First-principles data

AlGaCu2Se4 [I-4, No. 82] by DD-r2SCANH with spin-orbit coupling => computed band gap 1.8 eV [measured: CuAl0.5Ga0.5Se2 (alloy): band gap = 2.21 eV (single crystal, 10 K, from A exciton series, wavelength-modulated reflectivity)]